Task: estimate the r²SCAN+rVV10, from the Fermi surface result for ScRuSi in P-62m.
Answer: mean plasma frequency 2.45 eV

Q: What does DFT-r2SCAN give for Ni3Si in Pm-3m?
A: The density is 8.15 g/cm³, the energy above competing phases is -19 meV/atom, the cohesive energy is 5.09 eV/atom and the states at Fermi level is 0.51 per eV per atom.
When Ni3Si (Pm-3m) is measured, the density is 7.87 g/cm³.